| Formula | Symmetry | Functional | Formation enthalpy [eV per atom] | expt. |
|---|---|---|---|---|
| aluminum arsenate | I4̄, no. 82 | HSE06 | -2.09 | AlAsO4 (P3121): formation enthalpy = -1431.1 kJ/mol (298.15 K) |
| MgCs₂I₂Br₂ | Pnma, no. 62 | r²SCAN+rVV10 | -1.75 | - |
| magnesium gallium telluride MgGa₂Te₄ | I4̄, no. 82 | r2SCAN | -0.60 | - |
| Cs2RbScAs2O6 | P-3m1 | r2SCAN | -2.08 | - |
| blue gold (In₂Au) | - | r2SCAN | -0.31 | formation enthalpy = -18 kcal/mol (298.15 K) |
| LiGaS2 | Pna21 | PBE | -1.04 | - |
| NaSnF3 | R-3 | rev-vdW-DF2 | -2.55 | - |
| CoZnGe2 | P42/mnm | r2SCAN | 0.11 | - |
| intermetallic Gd₂NiCu₃ | Pmc2₁, no. 26 | PBE | -0.28 | - |
| CdNa₂GeO₄ | Pmn2₁, no. 31 | r2SCAN | -1.77 | - |
| cobalt(II) hydroxide | P2₁2₁2₁, no. 19 | r2SCAN | -1.04 | Co(OH)2 (pink, P-3m1): formation enthalpy = -539.7 kJ/mol (298.15 K) |
| YTeI | Pmmn, no. 59 | r²SCAN+rVV10 | -1.65 | - |